First-principles data

formula; space group; case; method; remark; ¹³⁹La A-tensor principal component (smallest in magnitude) [MHz]; principal ¹³⁹La hyperfine coupling of second-largest magnitude [MHz]; largest-magnitude principal value of the ¹³⁹La hyperfine tensor [MHz]
hexagonal La2O3; P-3m1; Si on La's site next to Y on La's site, charge 0, spin 1/2, about Cs symmetry, nucleus: La with 7 O at 2.37 to 2.83 Å, 5.2 Å from the atom with the most spin; HSE06 hybrid DFT; "this charge is never the stable one; the isotropic part lacks core polarization"; -1.47; -10.5; -12.0